{"formula": "gas-phase reaction [ZnHEt]2 → 2 ZnHEt", "xc": "a collision-limit estimate on r2SCAN-D4//PBE0-D3(BJ)", "remark": "not checked against measurements", "log10 of an upper bound on the high-pressure rate constant in s⁻¹ (200 °C)": 12.4}
{"formula": "gas-phase reaction TaCl4(SH) → TaCl4 + SH", "xc": "a collision-limit estimate on ωB97M(2)//PBE0-D3(BJ)", "remark": "not checked against measurements", "log10 of an upper bound on the high-pressure rate constant in s⁻¹ (200 °C)": -13.0, "log10 of an upper bound on the high-pressure rate constant in s⁻¹ (300 °C)": -7.7, "log10 of an upper bound on the high-pressure rate constant in s⁻¹ (400 °C)": -3.9}
{"formula": "gas-phase reaction ReCp(CO)3 → ReCp(CO)2 + CO", "xc": "a collision-limit estimate on r2SCAN-D4//PBE0-D3(BJ)", "remark": "not checked against measurements", "log10 of an upper bound on the high-pressure rate constant in s⁻¹ (200 °C)": -16.5, "log10 of an upper bound on the high-pressure rate constant in s⁻¹ (300 °C)": -10.6, "log10 of an upper bound on the high-pressure rate constant in s⁻¹ (400 °C)": -6.4}
{"formula": "gas-phase reaction ZnHBr → ZnH + Br", "xc": "a collision-limit estimate on PBE0-D3(BJ)", "remark": "not checked against measurements", "log10 of an upper bound on the high-pressure rate constant in s⁻¹ (200 °C)": -27.1, "log10 of an upper bound on the high-pressure rate constant in s⁻¹ (300 °C)": -19.6, "log10 of an upper bound on the high-pressure rate constant in s⁻¹ (400 °C)": -14.3}